First-principles data

When tetragonal PtBaGe2Si (I4mm, No. 107) is calculated with r2SCAN, the worst-axis ρ0λ is 19.2 ×10⁻¹⁶ Ω m².
When Ba3Ca4 (I4/mmm) is calculated with r2SCAN, the worst-axis ρ0λ is 59.6 ×10⁻¹⁶ Ω m².
When orthorhombic Cu14PdGe (Amm2, No. 38) is calculated with r2SCAN, the worst-axis ρ0λ is 11.5 ×10⁻¹⁶ Ω m².
When trigonal InPd3Mg2 (P-3m1, No. 164) is calculated with r2SCAN, the worst-axis ρ0λ is 9.55 ×10⁻¹⁶ Ω m².
When monoclinic Ir5Rh4Co2 (C2/m, No. 12) is calculated with r2SCAN, the worst-axis ρ0λ is 16.3 ×10⁻¹⁶ Ω m².
We ran r2SCAN on tetragonal Ir4FeLa2P3 (P-4m2, No. 115) and found that its worst-axis ρ0λ is 98.8 ×10⁻¹⁶ Ω m².
When tetragonal Zn5HfSc4 (P4/mmm, No. 123) is calculated with r2SCAN, the worst-axis ρ0λ is 30.5 ×10⁻¹⁶ Ω m².
We ran r2SCAN on orthorhombic PtRhBa2 (Amm2, No. 38) and found that its worst-axis ρ0λ is 64.8 ×10⁻¹⁶ Ω m².
When rhombohedral Zn8NbHf3 (R3m, No. 160) is calculated with r2SCAN, the worst-axis ρ0λ is 34.8 ×10⁻¹⁶ Ω m².
We ran r2SCAN on BaAg2In (R-3m) and found that its worst-axis ρ0λ is 50.9 ×10⁻¹⁶ Ω m² and its degree of transport spin polarisation is -14 %.
When Hf2PdSi2 (Immm) is calculated with r2SCAN, the worst-axis ρ0λ is 17.1 ×10⁻¹⁶ Ω m².
When tetragonal InCuNi2 (I4/mmm, No. 139) is calculated with r2SCAN, the worst-axis ρ0λ is 13.6 ×10⁻¹⁶ Ω m².
We ran r2SCAN on monoclinic RhLaCa2O6 (P21/c, No. 14) and found that its worst-axis ρ0λ is 282 ×10⁻¹⁶ Ω m² and its degree of transport spin polarisation is -100 %.
When tetragonal SnGa3Au4Ca2 (P-4m2, No. 115) is calculated with r2SCAN, the worst-axis ρ0λ is 33.7 ×10⁻¹⁶ Ω m².
When orthorhombic AlGaIr (Pnma, No. 62) is calculated with r2SCAN, the worst-axis ρ0λ is 50.4 ×10⁻¹⁶ Ω m².
When Ti5VZn4 (P4/mmm) is calculated with r2SCAN, the worst-axis ρ0λ is 83.1 ×10⁻¹⁶ Ω m².
When tetragonal Ru5NbSc2Si2 (P4/mbm, No. 127) is calculated with r2SCAN, the worst-axis ρ0λ is 39.9 ×10⁻¹⁶ Ω m².
We ran r2SCAN on tetragonal CuPd5Ti4 (P4/mmm, No. 123) and found that its worst-axis ρ0λ is 38.6 ×10⁻¹⁶ Ω m².
We ran r2SCAN on monoclinic NiZrHfAs (P21/m, No. 11) and found that its worst-axis ρ0λ is 51.8 ×10⁻¹⁶ Ω m².
When monoclinic Ga2Pt8Ge (C2/m, No. 12) is calculated with r2SCAN, the worst-axis ρ0λ is 27.9 ×10⁻¹⁶ Ω m².
When orthorhombic ZrSc (Pnma, No. 62) is calculated with r2SCAN, the worst-axis ρ0λ is 26.5 ×10⁻¹⁶ Ω m².
We ran r2SCAN on monoclinic Sn2AuLa2 (C2/m, No. 12) and found that its worst-axis ρ0λ is 60.0 ×10⁻¹⁶ Ω m² and its degree of transport spin polarisation is 15 %.
We ran r2SCAN+rVV10 on monoclinic Bi2La6Sb3Te (C2/m, No. 12) and found that its worst-axis ρ0λ is 60.3 ×10⁻¹⁶ Ω m².
When orthorhombic Cu5Pt6Hf (Cmmm, No. 65) is calculated with r2SCAN, the worst-axis ρ0λ is 14.5 ×10⁻¹⁶ Ω m².